compound & system & theory & remark & result \\
\hline
zinc blende ZnO with Na on 25% of the cation sites and Sc on 25% of the cation sites & stress-free, one quasi-random Zn24Na12Sc12O48 cell & HSE06 on r2SCAN+rVV10 geometries & this method missed its lab check & calculated band gap (counting any defect levels) 2.51 eV \\
polar orthorhombic (Pca21) ZrO2 with Sn on 6.25% of the cation sites & (001) film at 0% biaxial strain, one quasi-random Zr30Sn2O64 cell & HSE06 on r2SCAN+rVV10 geometries & not checked against measurements & calculated band gap (counting any defect levels) 5.30 eV \\
anatase TiO2 with 1 Bi for Ti and 1 F for O in 16 formula units & lowest arrangement found, stress-free, space group P1 & LDA & not checked against measurements; functionals give different space groups & calculated band gap 1.39 eV \\
planar-constrained hexagonal h-GaN with 8.33% of the cations replaced by In & epitaxially strained to the (0001) plane of the wurtzite phase at 0% biaxial strain, single Ga$_{44}$In$_4$N$_{48}$ SQS & GGA-PBEsol & the same calculation in HSE06 missed its lab check & calculated band gap (counting any defect levels) 1.74 eV \\
Pca2₁ Hf$_{0.5}$Zr$_{0.5}$O$_2$ with 12.5% Ga on cation sites, compensated by vacancies on 3.12% of O sites & (111) film, in-plane biaxial strain +2%, a single quasi-random Hf$_{14}$Zr$_{14}$Ga$_4$O$_{62}$ configuration, best (lowest) unconstrained path found for reversing P in 32 f.u. & HSE06 on r2SCAN+rVV10 geometries & the polar phase is strongly distorted & calculated band gap (at the transition state) 5.32 eV \\
anatase TiO$_2$ supercell of 16 formula units with 1 Er substituting for Ti and 1 F for O & energetically preferred among the configurations studied, mechanically free, space group No. 25 (Pmm2) & LDA & not checked against measurements; 4f levels left out & calculated band gap 2.13 eV \\
tetragonal (P42/nmc) Hf$_{0.5}$Zr$_{0.5}$O$_2$ doped with Mg on 3.12% of the cation sites, with compensating vacancies on 1.56% and uncompensated vacancies on 1.56% of the O sites & fully relaxed, single Zr$_{16}$Hf$_{15}$MgO$_{62}$ SQS & GGA-PBEsol & not checked against measurements & calculated band gap (counting any defect levels) 1.23 eV \\
perovskite SrZrO3 with 1 Zn for Zr and 2 Ta for Zr in 8 formula units & lowest arrangement found, stress-free, space group P-1 & r2SCAN+rVV10 & not checked against measurements & calculated band gap 3.01 eV \\
P21/c monoclinic phase of Hf$_{0.5}$Zr$_{0.5}$O$_2$ with Si dopants on 6.25% of cation sites and Ce co-dopants on 6.25% & fully relaxed, single Hf$_{14}$Zr$_{14}$Si$_2$Ce$_2$O$_{64}$ SQS & LDA & not checked against measurements; the monoclinic phase is strongly distorted & calculated band gap (counting any defect levels) 2.20 eV \\
anatase TiO2 with 1 Er for Ti and 1 interstitial H in 16 formula units & lowest arrangement found, stress-free, space group Pm & LDA & not checked against measurements; 4f levels left out & calculated band gap 2.17 eV \\
wurtzite AlN with Zn on 12.5% of the cation sites and Sn on 12.5% of the cation sites & stress-free, one quasi-random Al36Zn6Sn6N48 cell, uniform polarization reversal through the layered hexagonal structure & HSE06 on r2SCAN+rVV10 geometries & - & calculated band gap (at the transition state) 2.28 eV \\
polar orthorhombic (Pca21) ZrO2 with Mg on 3.12% of the cation sites, compensating vacancies on 1.56% of the O sites and uncompensated vacancies on 3.12% of the O sites & stress-free, one quasi-random Zr31MgO61 cell & HSE06 on r2SCAN+rVV10 geometries & not checked against measurements & calculated band gap (counting any defect levels) 2.22 eV \\
perovskite SrZrO$_3$ supercell of 8 formula units with 1 Zr vacancy and 2 O vacancies & lowest-energy configuration found, zero stress, space group P1 & HSE06 on r2SCAN+rVV10 geometries & not checked against measurements; the perovskite cell is partly reconstructed & calculated band gap 4.73 eV \\
polar orthorhombic (Pca21) HfO2 with Mg on 6.25% of the cation sites and Mo on 6.25% of the cation sites & stress-free, one quasi-random Hf28Mg2Mo2O64 cell, uniform polarization reversal with oxygen crossing the cation planes, through Pbcm & HSE06 on r2SCAN+rVV10 geometries & - & calculated band gap (at the transition state) 3.11 eV \\
Na/F co-doped SrZrO$_3$ perovskite (1 Na replacing Sr and 1 F replacing O per 8 f.u.) & most stable configuration found, stress-free, Pm symmetry & LDA & not checked against measurements & calculated band gap 3.80 eV \\
N/H anion-codoped Pca21 HfO$_2$, N on 3.12% and H on 3.12% of the anion sublattice & Hf$_{32}$O$_{60}$N$_2$H$_2$ supercell, zero stress & LDA & not checked against measurements & calculated band gap (counting any defect levels) 3.91 eV \\
rock-salt MgO co-substituted on the Mg site by 1 B and 1 Li in 16 formula units & stress-free Cm structure, most stable atomic arrangement found & DD-PBE0 on r2SCAN+rVV10 geometries & not checked against measurements & calculated band gap 7.59 eV \\
polar orthorhombic (Pca21) Hf$_{0.5}$Zr$_{0.5}$O$_2$ with Y on 12.5% of the cation sites and W on 6.25% of the cation sites & fully relaxed, single Hf$_{13}$Zr$_{13}$Y$_4$W$_2$O$_{64}$ SQS & HSE06 on r2SCAN+rVV10 geometries & not checked against measurements & calculated band gap (counting any defect levels) 3.81 eV \\
a (111) superlattice of perovskite SrTiO3 and BaZrO3 & 1 and 1 cation planes in turn, stress-free, space group P1 & LDA & not checked against measurements; its symmetry isn't settled & calculated band gap 2.60 eV \\
GaN in the flat-layer P6_3/mmc-type hexagonal structure (planarity imposed), with Zn on 16.7% and Zr on 16.7% of cation sites & epitaxially strained to the (0001) plane of the wurtzite phase at 0% biaxial strain, single Ga$_{32}$Zn$_8$Zr$_8$N$_{48}$ SQS & GGA-PBEsol & the same calculation in HSE06 missed its lab check & calculated band gap (counting any defect levels) 1.40 eV \\
antipolar orthorhombic (Pbca) Hf0.5Zr0.5O2 with Ba on 6.25% of the cation sites and compensating vacancies on 3.12% of the O sites & clamped to the polar phase's (001) plane at -2% biaxial strain, in its own lowest orientation, one quasi-random Hf15Zr15Ba2O62 cell & HSE06 on r2SCAN+rVV10 geometries & not checked against measurements & calculated band gap (counting any defect levels) 5.47 eV \\
Pca2₁ ZrO$_2$ with 6.25% Ga on cation sites, compensated by vacancies on 1.56% of O sites & (001) layer under equibiaxial strain of -2%, one Zr$_{30}$Ga$_2$O$_{63}$ special quasi-random cell, domain-wall-free switching through Pbcm with oxygen displaced across the cation layers & HSE06 on r2SCAN+rVV10 geometries & - & calculated band gap (at the transition state) 4.96 eV \\
polar orthorhombic (Pca21) HfO$_2$ with Al on 6.25% of the cation sites and Nb on 6.25% of the cation sites & lattice-matched to the polar phase's (001) plane under 0% biaxial strain, own minimum-energy orientation, cation disorder from a single Hf$_{28}$Al$_2$Nb$_2$O$_{64}$ SQS & HSE06 on r2SCAN+rVV10 geometries & not checked against measurements & calculated band gap (counting any defect levels) 4.70 eV \\
AlGaSe$_3$ monolayer, α-In$_2$Se$_3$ structure, selenium-aluminum-selenium-gallium-selenium from the bottom & relaxed from a polar starting structure with the fourfold-coordinated metal at the bottom and the sixfold-coordinated one on top & GGA-PBEsol & not checked against measurements; another form is lower than the polar one & calculated band gap 1.04 eV \\